Simulation summary

| formula | symmetry | functional | remark | formation energy referenced to the Cmcm phases of TiSi and TiGe [meV per atom] |
|---|---|---|---|---|
| monoclinic ordered TiSi₀.₇₅Ge₀.₂₅ | #8 | r²SCAN+SOC | doubtful: it includes the strain energy of another functional's geometry | 8.321 |